{"formula": "Al8As5P3", "sg": "No. 8", "case": "Cm order with 54% unlike pairs", "xc": "r²SCAN", "remark": "doubtful: it includes the strain energy of another functional's geometry", "configurational energy relative to the ordered Cm structure containing 46% unlike pairs [meV per atom]": -1.342}